Computed values

1. hydroxylated (0001) surface of wurtzite ZnO with 5.6 bridging OH groups per nm², surface Zn atom (bonded to 4 O, and to O of the adsorbate; 1.1 Å below the adsorbate-free surface's top heavy atom; one of 2 alike) beside the adsorbed product of the step OH* + EtOH → OEt* + H2O, adsorbed at a surface density of 0.92 × 10¹⁴ per cm²: HSE06 ΔSCF on r2SCAN+rVV10 geometries (remark: the slab has an unscreened polarization field; the slab's own field lowers the top's lines by roughly 0.2 eV against the substrate's; its calibration, in a metal, may not carry over; the product may have lower forms) binding energy Eb of the zinc 2p3/2 level with respect to the vacuum level of the surface without adsorbates (calibrated to one measured line) 1024.56 eV